Simulation summary

ScCu$_{2}$Zn in Fm$\bar{3}$m
functional: DFT (r2SCAN)
mean Bader charge (Sc): 1.53 e
mean Bader charge (Cu): -0.67 e
mean Bader charge (Zn): -0.18 e

BaPd$_{3}$Si$_{2}$ in C2/m
functional: DFT (r2SCAN)
mean Bader charge (Ba): 1.23 e
mean Bader charge (Pd): -0.60 e
mean Bader charge (Si): 0.28 e

(XeF$_{2}$)(N$_{2}$O$_{4}$) in P$\bar{1}$
functional: r2SCAN+rVV10
mean Bader charge (Xe): 1.26 e
mean Bader charge (N): 0.77 e
mean Bader charge (O): -0.39 e
mean Bader charge (F): -0.62 e

Y$_{2}$NiPt$_{2}$ in Immm
functional: DFT (r2SCAN)
mean Bader charge (Y): 1.72 e
mean Bader charge (Ni): -0.32 e
mean Bader charge (Pt): -1.56 e

EuTiN$_{2}$ in Pmmn
functional: DFT (r2SCAN)
mean Bader charge (Eu): 1.49 e
mean Bader charge (Ti): 1.94 e
mean Bader charge (N): -1.71 e

SrZn$_{6}$Al$_{4}$ in P$\bar{6}$m2
functional: DFT (r2SCAN)
mean Bader charge (Sr): 1.35 e
mean Bader charge (Zn): -0.55 e
mean Bader charge (Al): 0.48 e

GaAlS3 in Cmc21
functional: r2SCAN+rVV10
mean Bader charge (Ga): 1.32 e
mean Bader charge (Al): 2.36 e
mean Bader charge (S): -1.22 e

ZnGa$_{3}$Al$_{2}$ in P$\bar{1}$
functional: DFT (r2SCAN)
mean Bader charge (Zn): -0.04 e
mean Bader charge (Ga): -0.57 e
mean Bader charge (Al): 0.88 e

Cd$_{4}$AsTe$_{2}$I in I$\bar{4}$2m
functional: r2SCAN+rVV10
mean Bader charge (Cd): 0.61 e
mean Bader charge (As): -0.72 e
mean Bader charge (Te): -0.61 e
mean Bader charge (I): -0.49 e

Na$_{3}$CrH$_{6}$ in R$\bar{3}$
functional: DFT (r2SCAN)
mean Bader charge (Na): 0.85 e
mean Bader charge (Cr): 1.25 e
mean Bader charge (H): -0.63 e

C$_{28}$H$_{32}$CdO$_{9}$ in C2
functional: r2SCAN+rVV10
mean Bader charge (Cd): 1.38 e
mean Bader charge (H): 0.16 e
mean Bader charge (C): 0.17 e
mean Bader charge (O): -1.24 e

Ag2CrF8 in P-1
functional: DFT (r2SCAN)
mean Bader charge (Ag): 1.25 e
mean Bader charge (Cr): 2.36 e
mean Bader charge (F): -0.61 e

Zr$_{2}$FeGe$_{2}$ in P4/mbm
functional: DFT (r2SCAN)
mean Bader charge (Zr): 1.40 e
mean Bader charge (Fe): -0.14 e
mean Bader charge (Ge): -1.33 e

KNaHg2Br6 in R-3
functional: r2SCAN+rVV10
mean Bader charge (K): 0.84 e
mean Bader charge (Na): 0.87 e
mean Bader charge (Hg): 0.72 e
mean Bader charge (Br): -0.52 e

LaYPtZn in Amm2
functional: DFT (r2SCAN)
mean Bader charge (La): 1.31 e
mean Bader charge (Y): 1.62 e
mean Bader charge (Pt): -1.99 e
mean Bader charge (Zn): -0.94 e

SrNi$_{2}$As$_{2}$ in I4/mmm
functional: DFT (r2SCAN)
mean Bader charge (Sr): 1.42 e
mean Bader charge (Ni): 0.00 e
mean Bader charge (As): -0.71 e

vivianite-type Co$_{3}$(PO$_{4}$)$_{2}$·8H$_{2}$O
functional: r2SCAN+U+rVV10
mean Bader charge (Co): 1.46 e
mean Bader charge (H): 0.64 e
mean Bader charge (P): 3.86 e
mean Bader charge (O): -1.39 e

Li2GeF6 in P321
functional: DFT (r2SCAN)
mean Bader charge (Li): 0.93 e
mean Bader charge (Ge): 2.80 e
mean Bader charge (F): -0.78 e

(C$_{10}$H$_{10}$N$_{2}$)(C$_{4}$O$_{4}$) in P$\bar{1}$
functional: r2SCAN+rVV10
mean Bader charge (C): 0.38 e
mean Bader charge (H): 0.24 e
mean Bader charge (O): -1.25 e
mean Bader charge (N): -1.38 e

CrRh$_{2}$Ir$_{5}$ in I4/mmm
functional: DFT (r2SCAN)
mean Bader charge (Cr): 1.15 e
mean Bader charge (Rh): 0.08 e
mean Bader charge (Ir): -0.26 e

NiCu in Cmmm
functional: DFT (r2SCAN)
mean Bader charge (Ni): -0.05 e
mean Bader charge (Cu): 0.05 e

Mg$_{2}$ZrZn in Pmma
functional: DFT (r2SCAN)
mean Bader charge (Mg): 0.96 e
mean Bader charge (Zr): 0.16 e
mean Bader charge (Zn): -2.08 e

SrIn$_{2}$Se$_{2}$S$_{2}$ in Cccm
functional: r2SCAN+rVV10
mean Bader charge (Sr): 1.57 e
mean Bader charge (In): 1.24 e
mean Bader charge (Se): -0.95 e
mean Bader charge (S): -1.07 e

Ca2AuBi in P4/mmm
functional: r2SCAN+rVV10
mean Bader charge (Ca): 1.38 e
mean Bader charge (Au): -1.34 e
mean Bader charge (Bi): -1.43 e

Rh$_{2}$PtSb in Immm
functional: DFT (r2SCAN)
mean Bader charge (Rh): -0.15 e
mean Bader charge (Pt): -0.47 e
mean Bader charge (Sb): 0.77 e

MnCu$_{4}$Au$_{5}$ in P4/mmm
functional: DFT (r2SCAN)
mean Bader charge (Mn): 1.02 e
mean Bader charge (Cu): 0.36 e
mean Bader charge (Au): -0.50 e

Cu3Rh3S8 in R-3m
functional: DFT (r2SCAN)
mean Bader charge (Cu): 0.67 e
mean Bader charge (Rh): 0.65 e
mean Bader charge (S): -0.49 e

LaRhSi2 in P21/m
functional: DFT (r2SCAN)
mean Bader charge (La): 1.46 e
mean Bader charge (Rh): -1.15 e
mean Bader charge (Si): -0.15 e

CdTiO$_{3}$ in Pmc2$_{1}$
functional: DFT (r2SCAN)
mean Bader charge (Cd): 1.36 e
mean Bader charge (Ti): 2.35 e
mean Bader charge (O): -1.24 e

Ti$_{3}$SiC$_{2}$ MAX phase
functional: DFT (r2SCAN)
mean Bader charge (Ti): 1.63 e
mean Bader charge (Si): -1.05 e
mean Bader charge (C): -1.92 e

LaNi2Cu9 in I41/amd
functional: DFT (r2SCAN)
mean Bader charge (La): 1.60 e
mean Bader charge (Ni): -0.22 e
mean Bader charge (Cu): -0.13 e

CaCr$_{6}$Ge$_{6}$ in Amm2
functional: DFT (r2SCAN)
mean Bader charge (Ca): 1.34 e
mean Bader charge (Cr): 0.53 e
mean Bader charge (Ge): -0.75 e